DFT results

Calculations on triclinic NaNd(SO$_{4}$)$_{2}$ (space group P$\bar{1}$, no. 2) with r2SCAN yield a highest LO frequency of the IR-active modes of 1248 cm⁻¹.
With r2SCAN, we obtain for tetragonal Nb$_{2}$Co$_{2}$GaBi (space group I$\bar{4}$2d, no. 122) (at 300 K) a phonon thermal conductivity of 12 W/(m·K), an isotopically pure κ$_{ph}$ of 12 W/(m·K), a lattice thermal conductivity κ$_{L}$ for 100 nm grains of 7.2 W/(m·K), a lattice thermal diffusivity (D$_{lat}$) of 5.4 mm²/s, an isochoric heat capacity Cv of 2.27 MJ/(m³ K) and a heat-capacity-weighted anharmonic linewidth (% of frequency) of 0.55.
With r2SCAN, we obtain for orthorhombic ScNbCo$_{2}$Bi$_{2}$ (space group Pmn2$_{1}$, no. 31) a root-mean-square displacement of Sc along one axis at 298 K of 0.076 Å, a root-mean-square displacement of Nb along one axis at 298 K of 0.065 Å, a root-mean-square displacement of Co along one axis at 298 K of 0.069 Å and a root-mean-square displacement of Bi along one axis at 298 K of 0.067 Å.
Calculations on tetragonal Nb$_{2}$Al (space group P4$_{2}$/mnm, no. 136) (at 600 K) with r2SCAN yield a force from third-order IFCs as % of that from second-order IFCs at classical thermal displacements of 16, a percentage of the inverse lifetime of heat-carrying phonons due to four-phonon collisions of 4 and a percentage of κ$_{lat}$ carried by phonon coherences of 4.
With r2SCAN, we obtain for orthorhombic ZnScGaO$_{4}$ (space group Imma, no. 74) (at 300 K) a median mean free path of heat-carrying phonons of 100 nm, a median v$_{g}$ (heat carriers) of 3.7 km s⁻¹ and a median relaxation time of heat-carrying phonons of 23 ps.
Calculations on valence-band holes in orthorhombic CdSnSbP (space group I2$_{1}$2$_{1}$2$_{1}$, no. 24) with HSE06 with spin–orbit coupling yield a S at carrier concentration 1e+18 cm⁻³ and T = 600 K of 272 μV K⁻¹, a S at carrier concentration 1e+19 cm⁻³ and T = 600 K of 303 μV K⁻¹, a S at carrier concentration 1e+20 cm⁻³ and T = 600 K of 156 μV K⁻¹ and a S at carrier concentration 1e+21 cm⁻³ and T = 600 K of 66 μV K⁻¹.
With HSE06 with spin–orbit coupling, we obtain for holes in Al2SiSe (space group I-42d) a S at carrier concentration 1e+18 cm⁻³ and T = 900 K of 762 μV K⁻¹, a S at carrier concentration 1e+19 cm⁻³ and T = 900 K of 564 μV K⁻¹, a S at carrier concentration 1e+20 cm⁻³ and T = 900 K of 367 μV K⁻¹ and a S at carrier concentration 1e+21 cm⁻³ and T = 900 K of 177 μV K⁻¹.
Calculations on tetragonal Zn$_{2}$OSe (space group I$\bar{4}$2d, no. 122) with r²SCAN with spin–orbit coupling (remark: The undoped crystal's own electrons and holes change the coefficient by 10 μV/K or more up to 10¹⁸ per cm³ at 900 K, and the second set's often at heavier doping and lower temperature too. Those values hang on the gap, and on giving electrons and holes the same relaxation time. r2SCAN usually makes a gap too narrow. HSE06 gives these bands a gap of 1.80 eV) yield an intrinsic Seebeck coefficient along the a axis at 900 K of -556 μV K⁻¹ and an undoped c-axis Seebeck coefficient at 900 K of -468 μV K⁻¹.
Calculations on electrons in AgSnVO5 (space group C2/c) with HSE06 with spin–orbit coupling yield a max. power factor/τ (T = 300 K) of 4.7 ×10¹⁰ W/(m K² s), a max. power factor/τ (T = 600 K) of 13 ×10¹⁰ W/(m K² s) and a max. power factor/τ (T = 900 K) of 20 ×10¹⁰ W/(m K² s).
Calculations on triclinic CuCo$_{2}$(AsO$_{4}$)$_{2}$ (space group P$\bar{1}$, no. 2) (at 600 K) with r²SCAN+U yield a force from third-order IFCs as % of that from second-order IFCs at classical thermal displacements of 23, a percentage of the inverse lifetime of heat-carrying phonons due to four-phonon collisions of 14 and a percentage of κ$_{lat}$ carried by phonon coherences of 13.
Calculations on hexagonal SrInAsO (space group P6$_{3}$mc, no. 186) with r2SCAN yield a largest phonon frequency in the Brillouin zone of 559 cm⁻¹, an average phonon wavenumber of 189 cm⁻¹, a Debye temperature from the mean phonon frequency of 362 K, a largest phonon DOS gap of 136 cm⁻¹, a zero-point energy correction of 35.1 meV per atom and a specific heat at constant volume at 298 K of 0.311 kJ/(kg K).
Calculations on tetragonal Ca$_{2}$ZnN$_{2}$ (space group I4/mmm, no. 139) (at 300 K) with r2SCAN yield an ω at 50% κ$_{ph}$ accumulation (100 nm grains) of 130 cm⁻¹ and an ω at 90% κ$_{ph}$ accumulation (100 nm grains) of 280 cm⁻¹.
With r2SCAN, we obtain for monoclinic Sr$_{3}$La(CN$_{2}$)$_{2}$F$_{5}$ (space group Cm, no. 8) a second-order elastic constant C$_{46}$ of 0.6 GPa.
With r2SCAN, we obtain for CuAu-I GaAlAs$_{2}$ a vibrational frequency with the highest IR intensity of 354 cm⁻¹, an integrated molar absorption coefficient of the strongest IR band of 488 km/mol, a ΣI_IR of 1046 km/mol and a highest LO frequency of the IR-active modes of 393 cm⁻¹.
Calculations on monoclinic Ba$_{2}$GeSe$_{4}$ (space group P2$_{1}$/m, no. 11) (at 300 K) with r²SCAN+rVV10 yield an ω at 50% κ$_{ph}$ accumulation (100 nm grains) of 30 cm⁻¹ and an ω at 90% κ$_{ph}$ accumulation (100 nm grains) of 114 cm⁻¹.
Calculations on rhombohedral MgMnGa$_{2}$O$_{6}$ (space group R3, no. 146) with r²SCAN+U and HSE06 yield an ε$_{s}$ of 12.9.